First-principles data

compound; space group; case; functional; result
Ti4C2SbP; P-6m2; Va_P^{×}, calculated in a cell of 32 atoms; LDA; density of states N(E) averaged over approximately E_F ± 0.4 eV 0.564 states/eV per atom
Cr2FeGaN; P4/mmm; -; r2SCAN+rVV10; "density of states N(E) averaged over approximately E_F ± 0.4 eV 0.701 states/eV per atom; spin polarization near the Fermi level -0.74 %; largest atomic spin magnetic moment 2.278 μB"
La8Ge5Sn; I-4; -; PBEsol; density of states N(E) averaged over approximately E_F ± 0.4 eV 0.622 states/eV per atom
HfZr3Pt4Pd8; I4/mmm; -; PBEsol; "density of states N(E) averaged over approximately E_F ± 0.4 eV 0.458 states/eV per atom; ΔH_mix relative to HfPtPd2 (P4/mmm) and ZrPtPd2 (P4/mmm) 0.807 meV per atom"
Pd12CuSn3; P4/mmm; -; optB86b-vdW; density of states N(E) averaged over approximately E_F ± 0.4 eV 0.711 states/eV per atom
W8Cr; I4/mmm; -; r²SCAN; density of states N(E) averaged over approximately E_F ± 0.4 eV 0.468 states/eV per atom
BaMg2AgIn; I4mm; neutral In vacancy, 45-atom cell; LDA; density of states N(E) averaged over approximately E_F ± 0.4 eV 0.664 states/eV per atom
Co4Ni3Cu3; P3m1; Pt_Ni (site 1 of 3), Pt doping level: 16.7%; LDA; "density of states N(E) averaged over approximately E_F ± 0.4 eV 1.037 states/eV per atom; spin polarization near the Fermi level -53.76 %; total magnetization of the cell 15.52 μB; largest atomic spin magnetic moment 1.653 μB"